When the point defect K_Ag^{×} in rhombohedral Rb2KAg3Sb2 [R-3m] (32 atoms per supercell) is calculated with DFT-HSE06, the calculated largest energy gap near the Fermi level is 0.897 eV and the calculated energy separation between the highest filled and lowest empty states is 0.897 eV.